| Formula | System | Functional | Remark | ΔE relative to the polar Pca2_1 film [meV per formula unit] |
|---|---|---|---|---|
| polar orthorhombic (Pca21) Hf0.5Zr0.5O2 | clamped to the polar phase's (101) plane at -2% biaxial strain, in its own lowest orientation, one quasi-random Hf16Zr16O64 cell | HSE06 on r²SCAN+rVV10 geometries | not checked against measurements | 0.0 |
| HfO$_2$:Gd (Pca2₁, 6.25% cation-site substitution, 1.56% of O sites vacant for charge balance) | 0% biaxial strain relative to the polar phase's (001) plane, lowest-energy orientation for this phase, one Hf$_{30}$Gd$_2$O$_{63}$ SQS cell | r²SCAN+rVV10 | not checked against measurements | 0.0 |
| HfO$_2$:La (Pca2₁, 6.25% cation-site substitution, 1.56% of O sites vacant for charge balance) | -1% biaxial strain relative to the polar phase's (001) plane, lowest-energy orientation for this phase, one Hf$_{30}$La$_2$O$_{63}$ SQS cell | HSE06 on r²SCAN+rVV10 geometries | not checked against measurements | 0.0 |
| polar orthorhombic (Pca21) Hf0.5Zr0.5O2 with Lu on 6.25% of the cation sites and compensating vacancies on 1.56% of the O sites | clamped to the polar phase's (001) plane at +2% biaxial strain, in its own lowest orientation, one quasi-random Hf15Zr15Lu2O63 cell | PBEsol | not checked against measurements | -13.6 |
| polar orthorhombic (Pca21) Hf0.5Zr0.5O2 with uncompensated vacancies on 1.56% of the O sites | clamped to the polar phase's (111) plane at -2% biaxial strain, in its own lowest orientation, one quasi-random Hf16Zr16O63 cell | r2SCAN | not checked against measurements | -0.3 |
| Ce-substituted ZrO$_2$ (monoclinic, P21/c) with a Ce cation fraction of 6.25% | +1% biaxial strain relative to the polar phase's (111) plane, lowest-energy orientation for this phase, one Zr$_{30}$Ce$_2$O$_{64}$ SQS cell | r2SCAN | not checked against measurements | 26.8 |
| P42/nmc tetragonal Hf$_{0.5}$Zr$_{0.5}$O$_2$, Ga on 12.5% of cation sites, compensating O vacancies on 3.12% of O sites | +2% biaxial strain relative to the polar phase's (111) plane, lowest-energy orientation for this phase, one Hf$_{14}$Zr$_{14}$Ga$_4$O$_{62}$ SQS cell | LDA | the same calculation in r2SCAN+rVV10 missed its lab check; the polar phase is strongly distorted; the tetragonal cell is distorted, and is tetragonal only on average | -32.9 |
| monoclinic (P21/c) HfO2 with Sc on 6.25% of the cation sites and compensating vacancies on 1.56% of the O sites | clamped to the polar phase's (001) plane at -2% biaxial strain, in its own lowest orientation, one quasi-random Hf30Sc2O63 cell | r²SCAN+rVV10 | not checked against measurements | -34.4 |
| HfO$_2$:Nd (Pca2₁, 6.25% cation-site substitution, 1.56% of O sites vacant for charge balance) | -2% biaxial strain relative to the polar phase's (111) plane, lowest-energy orientation for this phase, one Hf$_{30}$Nd$_2$O$_{63}$ SQS cell | r²SCAN+rVV10 | not checked against measurements | -0.9 |
| Sr:HfO$_2$ in the antipolar Pbca phase, 6.25 cation% Sr, with compensating V_O on 3.12% of O sites | +2% biaxial strain relative to the polar phase's (001) plane, lowest-energy orientation for this phase, one Hf$_{30}$Sr$_2$O$_{62}$ SQS cell | r²SCAN+rVV10 | not checked against measurements | -31.5 |
| tetragonal (P42/nmc) Hf0.5Zr0.5O2 with Er on 6.25% of the cation sites and compensating vacancies on 1.56% of the O sites | clamped to the polar phase's (111) plane at -2% biaxial strain, in its own lowest orientation, one quasi-random Hf15Zr15Er2O63 cell | LDA | the same calculation in r2SCAN+rVV10 missed its lab check; the tetragonal cell is distorted, and is tetragonal only on average | -14.6 |
| Gd:HfO$_2$ in the antipolar Pbca phase, 12.5 cation% Gd, with compensating V_O on 3.12% of O sites | +2% biaxial strain relative to the polar phase's (111) plane, lowest-energy orientation for this phase, one Hf$_{28}$Gd$_4$O$_{62}$ SQS cell | r2SCAN | not checked against measurements | -8.1 |
| Sr:Hf$_{0.5}$Zr$_{0.5}$O$_2$ in the antipolar Pbca phase, 6.25 cation% Sr, with compensating V_O on 3.12% of O sites | +2% biaxial strain relative to the polar phase's (111) plane, lowest-energy orientation for this phase, one Hf$_{15}$Zr$_{15}$Sr$_2$O$_{62}$ SQS cell | r2SCAN | not checked against measurements | -7.1 |
| Hf$_{0.5}$Zr$_{0.5}$O$_2$ + 6.25 at.% Y + 6.25 at.% Ta (cation basis), orthorhombic Pbca, antipolar | -2% biaxial strain relative to the polar phase's (001) plane, lowest-energy orientation for this phase, one Hf$_{14}$Zr$_{14}$Y$_2$Ta$_2$O$_{64}$ SQS cell | r2SCAN | not checked against measurements | -40.6 |
| polar orthorhombic (Pca21) ZrO2 with Nd on 6.25% of the cation sites and compensating vacancies on 1.56% of the O sites | clamped to the polar phase's (001) plane at 0% biaxial strain, in its own lowest orientation, one quasi-random Zr30Nd2O63 cell | PBEsol | not checked against measurements | 0.0 |
| P42/nmc tetragonal ZrO$_2$, Gd on 12.5% of cation sites, compensating O vacancies on 3.12% of O sites | +2% biaxial strain relative to the polar phase's (001) plane, lowest-energy orientation for this phase, one Zr$_{28}$Gd$_4$O$_{62}$ SQS cell | LDA | the same calculation in r2SCAN+rVV10 missed its lab check; a more distorted form of the stress-free polar phase is lower; the tetragonal cell is distorted, and is tetragonal only on average | -22.8 |
| ZrO$_2$ (polar orthorhombic, No. 29) doped with La and Nb on 6.25% and 6.25% of the cation sites respectively | 0% biaxial strain relative to the polar phase's (001) plane, lowest-energy orientation for this phase, one Zr$_{28}$La$_2$Nb$_2$O$_{64}$ SQS cell | PBEsol | not checked against measurements | 0.0 |
| monoclinic (P21/c) HfO2 with Sc on 12.5% of the cation sites and compensating vacancies on 3.12% of the O sites | clamped to the polar phase's (001) plane at 0% biaxial strain, in its own lowest orientation, one quasi-random Hf28Sc4O62 cell | HSE06 on r²SCAN+rVV10 geometries | not checked against measurements | -53.9 |
| Ce-doped tetragonal HfO$_2$ (P42/nmc) with 12.5% of the cation sites substituted | 0% biaxial strain relative to the polar phase's (001) plane, lowest-energy orientation for this phase, one Hf$_{28}$Ce$_4$O$_{64}$ SQS cell | HSE06 on r²SCAN+rVV10 geometries | the same calculation in r2SCAN+rVV10 missed its lab check; the tetragonal cell is distorted, and is tetragonal only on average | 52.1 |
| polar orthorhombic (Pca21) HfO2 with N on 3.12% of the anion sites and compensating vacancies on 1.56% of the O sites | clamped to the polar phase's (111) plane at 0% biaxial strain, in its own lowest orientation, Hf32O61N2 cell | r2SCAN | not checked against measurements | 0.0 |
| polar orthorhombic (Pca21) Hf0.5Zr0.5O2 with Ca on 6.25% of the cation sites and compensating vacancies on 3.12% of the O sites | clamped to the polar phase's (111) plane at -2% biaxial strain, in its own lowest orientation, one quasi-random Hf15Zr15Ca2O62 cell | LDA | not checked against measurements | 0.0 |
| Mg:Hf$_{0.5}$Zr$_{0.5}$O$_2$ in the antipolar Pbca phase, 6.25 cation% Mg, with compensating V_O on 3.12% of O sites | -2% biaxial strain relative to the polar phase's (111) plane, lowest-energy orientation for this phase, one Hf$_{15}$Zr$_{15}$Mg$_2$O$_{62}$ SQS cell | r2SCAN | not checked against measurements | -12.9 |
| ZrO$_2$:Ga (Pca2₁, 6.25% cation-site substitution, 1.56% of O sites vacant for charge balance) | 0% biaxial strain relative to the polar phase's (001) plane, lowest-energy orientation for this phase, one Zr$_{30}$Ga$_2$O$_{63}$ SQS cell | HSE06 on r²SCAN+rVV10 geometries | not checked against measurements | 0.0 |
| Hf$_{0.5}$Zr$_{0.5}$O$_2$:Ba (Pca2₁, 6.25% cation-site substitution, 3.12% of O sites vacant for charge balance) | -2% biaxial strain relative to the polar phase's (111) plane, lowest-energy orientation for this phase, one Hf$_{15}$Zr$_{15}$Ba$_2$O$_{62}$ SQS cell | r²SCAN+rVV10 | not checked against measurements | 0.0 |